First-principles data

* WV2Se4Te2 (space group P3m1), spins ferromagnetic: MVS magnetization M 0.2 μ_B/atom
* VGa2O4 (space group Imma): r2SCAN magnetization M 0.4 μ_B/atom
* Li2ReCl6 (space group P-31m), cell parameters taken from Li2ReBr6: LDA magnetization M 0.3 μ_B/atom
* UPtGa5 (space group P4/mmm): optB88-vdW (remark: not the ground state; doubtful) magnetization M 0.1 μ_B/atom
* LiFeI4 (space group P2/m): r2SCAN+rVV10 magnetization M 0.8 μ_B/atom
* FeMg6Ge2 (space group P-62m), biaxial ε∥ = -4.5%, (11-20) plane: SCAN magnetization M 0.2 μ_B/atom
* Mn2FeAs (space group F-43m): mBEEF (remark: doubtful) magnetization M 0.8 μ_B/atom
* TiCo5 (space group F-43m), cell parameters taken from HfCo5: PBEsol (remark: doubtful) magnetization M 1.1 μ_B/atom
* silver chromium thiophosphate (space group P2/c), +1.2% [001] uniaxial strain: HSE12s (remark: not the ground state) magnetization M 0.3 μ_B/atom
* Mg2MnTeO6 (space group P1), up-up-down spin configuration: PBEsol magnetization M 0.2 μ_B/atom
* Mn2Ga2Si (space group P-3m1): LDA magnetization M 0.6 μ_B/atom
* Mn3Ga2Si (space group Cmmm): r2SCAN+rVV10 magnetization M 1.3 μ_B/atom
* stannite-type CuMn2InSe4 (space group I-42m): r2SCAN magnetization M 0.0 μ_B/atom
* Pt7Ni3 (space group C2/m), FM spin arrangement: BEEF-vdW magnetization M 0.4 μ_B/atom
* NbMnNi2 (space group I4/mmm), spiral order, spins rotating in 120° steps: PBEsol magnetization M 0.0 μ_B/atom
* Fe14CoNi (space group I4/mmm), biaxial ε∥ = +2%, (001) plane: WC magnetization M 2.2 μ_B/atom
* Mn2RuGaN (space group P4/mmm): rSCAN magnetization M 0.9 μ_B/atom
* NiRhPdGa (space group F-43m), biaxial ε∥ = +2%, (001) plane: PBEsol magnetization M 0.2 μ_B/atom
* CsNpAgS3 (space group Cmcm), biaxial ε∥ = +3.6%, (001) plane: r2SCAN magnetization M 0.5 μ_B/atom
* RbCeS2 (space group R-3m): LDA (VWN) magnetization M 0.2 μ_B/atom
* HgMn3Se3Te (space group P3m1), ↑↓↑↓ spin stacking of (11-20) planes: MVS magnetization M 0.0 μ_B/atom
* SrMnBi2 (space group I-4m2), under 6 GPa: r2SCAN+rVV10 magnetization M 0.0 μ_B/atom
* ZnCoC4N4Se4 (space group I-4): HSE06 magnetization M 0.2 μ_B/atom
* Fe10CoNi (space group P-1): PBEsol magnetization M 2.2 μ_B/atom